First-principles data

At the HSE06 level, NbSrNO2 (I4cm, No. 108) shows a unit-cell edge length a of 5.562 Å, a c lattice constant of 8.625 Å, a mass density of 5.639 g/cm³, an avg. NN distance rNN of 2.039 Å and a shortest nearest-neighbor distance of 1.807 Å. According to HISS, a thin film exposing the (11-20) face of Al2InNAs2 (~8 Å thick, indexed on the ordered crystal's axes, outermost As replaced by P) has a calculated min. direct gap of 2.020 eV. At the LDA level, a Pb-on-Mo substitution in powellite (MoCaO4) (on 1 of 8 sublattice sites) (remark: doubtful: it includes the strain energy of another functional's geometry) shows an energy of substitution of 9.57 eV. At the PBE0 level, MgCaF4 (I41md, No. 109) shows a bulk modulus B0 of 78 GPa. At the r2SCAN level, the (100) face of Ga2Au3Y (C2/m, No. 12) (slab thickness = 15.2 Å) (remark: doubtful) shows a N(E) within ~0.2 eV of EF of 0.350 states/eV per atom. According to r2SCAN, a (110) film of NbRuRhAl (about 8 Å thick) has a N(E) within ~0.2 eV of EF of 0.557 states/eV per atom. At the v2-sregTM level, InAuNi2 (Fm-3m, No. 225) shows a N(E) within ~0.4 eV of EF of 0.628 states/eV per atom. At the PET-OMat-S (machine-learned potential) level, a Zn-on-Al substitution in Al2CuIr (Fm-3m, No. 225) (on 1 of 16 sublattice sites) shows an energy of substitution of 0.71 eV. At the HSE06 level, a Mo-on-Si substitution in sinoite (Si2N2O) (on 1 of 24 sublattice sites) shows a unit-cell edge length a of 8.963 Å, a lattice parameter b of 5.521 Å, a c lattice constant of 4.876 Å, an avg. dopant–NN distance (4 neighbors) of 1.930 Å and a relative change in mean atomic volume of 1.476 %. According to HISS, a Fe-on-Pd substitution (site 2 of 2) in AlPd2 (Pnma, No. 62) (on 1 of 16 sublattice sites) has a N(E) within ~0.4 eV of EF of 0.235 states/eV per atom, a degree of spin polarisation around EF of -0.44 %, a total magnetization of the cell of 3.802 Bohr magnetons and a largest atomic spin magnetic moment of 3.610 Bohr magnetons. According to SCAN+rVV10, the (110) face of Rh4VMg3 (P4/mmm, No. 123) (slab thickness = 10.8 Å) (remark: doubtful: it includes the strain energy of another functional's geometry) has a surface formation energy of 2.03 J/m². According to PBEsol, CuAu4 (I4/m, No. 87) has a V/N of 16.0 A^3/atom. At the PET-MAD-S 1.6 (machine-learned potential) level, Zn9Mg2Ca (C2/m, No. 12) (remark: without LO-TO splitting) shows a highest-frequency Γ mode without LO–TO splitting of 255 1/cm. At the PBEsol level, the (110) face of Cu2Ba3Si4 (C2/m, No. 12) (slab thickness = 7.7 Å) shows a N(E) within ~0.2 eV of EF of 0.663 states/eV per atom. At the HSE06 level, CaMnOS (Cmc21) (remark: not the ground state) shows a calculated band gap of 2.85 eV. According to r2SCAN, a neutral Cu-site vacancy in CuNiPd (I4mm, No. 107) (27 atoms per supercell) has a N(E) within ~0.4 eV of EF of 0.947 states/eV per atom, a degree of spin polarisation around EF of -61.70 % and a largest atomic spin magnetic moment of 0.841 Bohr magnetons.